Within rev-vdW-DF2//r2SCAN+rVV10, the reaction O-H* + HfCp2Cl2 → O-Hf(C5H5)Cl2* + CpH (HfCp2Cl2 = dichlorobis(cyclopentadienyl)hafnium) at a full inhibitor layer of (dimethylamino)trimethylsilane (bound by SiMe3(NMe2) + H* → SiC3H9* + C2H7N; 2.5 per nm²), less one molecule per cell, on amorphous HfO2 with 6.7 OH per nm² (1.19 nm² cell) (remark: not checked against measurements; one patch of a glass that a learned potential made; other bonds change too) is found to have a reaction energy (from the separated reactants to the adsorbed products) of 0.13 eV and a reaction energy (from the separated reactants to the separated products) of -0.32 eV.
CH3NCH* + O* → CH3NC* + OH* on Mo(111) was studied in RPBE//rev-vdW-DF2 (remark: not checked against measurements), where its reaction energy (each species adsorbed separately) equals -0.02 eV.
Within r2SCAN on r2SCAN+rVV10 geometries, the reaction Si-O + H2S → Si-SH + H-O of one molecule with one Si-O bond in SiO2 (amorphous) (single typical site: bond length 1.62 Å, Si under attack with 4 O neighbors, departing O with 2 Si neighbors and a bond angle of 142°) (remark: the same calculation in r2SCAN+rVV10 missed its lab check on reaction energies; a learned potential made the glass) is found to have a reaction energy (from the free gas and the empty glass, negative if favourable) of 1.83 eV.
Within RPBE//rev-vdW-DF2, dissociation of adsorbed cyclo[CH2CH2CH2CHCH] into cyclo[CH2CH2CHCHCH]* and H* on W(110) (remark: not checked against measurements) is found to have a reaction energy (each species adsorbed separately) of -0.11 eV.